Simulation summary

PBE run on CuI₂P₂Ru₂ (F4̄3m) finished: calculated density = 6.424 g/cc, average nearest-neighbor distance = 2.373 Å, a-axis lattice constant = 10.63 Å, ⟨dNN⟩ (Ru site, 3-fold coordination) = 2.312 Å